formula & symmetry & measured & method & result \\
\hline
Y-Fe-Co-Ir compound Y$_{2}$Fe$_{2}$CoIr & C2/m, no. 12 & - & r²SCAN & calculated band gap 0.0 eV \\
Cu2FeGaS4 & P2221 & - & r²SCAN & formation enthalpy -0.6 eV per atom \\
Sc$_{2}$Te$_{2}$Se & C2/m, no. 12 & - & r²SCAN+rVV10 & ρ 5.15 g cm⁻³; energy relative to competing phases 55 meV/atom; atomization energy per atom 4.79 eV per atom \\
Fe2Ga2Te5 & Pmn21 & - & r²SCAN+rVV10 & ρ 5.78 g cm⁻³; energy relative to competing phases 25 meV/atom; atomization energy per atom 3.39 eV per atom \\
TaGe9 & Cmcm & - & PET-MAD, harmonic, on a structure that the potential relaxed and DFT didn't & MLIP-predicted lowest ω$_{opt}$(Γ) (< 0 if imaginary) 7 cm^-1; MLIP highest zone-center phonon frequency without the non-analytical correction 295 cm^-1; MLIP-predicted frequency of the softest cell-doubling mode (negative for an unstable mode) -66 cm^-1; most negative phonon frequency (MLIP, 0 if no imaginary modes) -66 cm^-1; highest phonon frequency from a machine-learned interatomic potential 295 cm^-1 \\
orthorhombic YMn3Co2 & Cmmm & - & r²SCAN & V/N 15 Å³ per atom \\
GeWTe$_{3}$ & P$\bar{1}$, no. 2 & - & r²SCAN+rVV10 & ρ 7.68 g cm⁻³; energy relative to competing phases 10 meV/atom; atomization energy per atom 4.08 eV per atom; Fermi-level density of states 0.07 per eV per atom \\
MgSiN2 & R-3m & MgSiN2 (Pna21): band gap 5.6 eV (X-ray emission and absorption) & HSE & calculated band gap 5.8 eV \\